{"compound": "V4Mn2O13", "space_group": "C2/m", "method": "r2SCAN+U", "maximum magnetic moment on an individual atom [μB]": 3.26, "magnetization [T]": 0.00, "magnetic energy difference ΔE = E_other − EFM (lowest-energy other order) [meV per magnetic atom]": -4}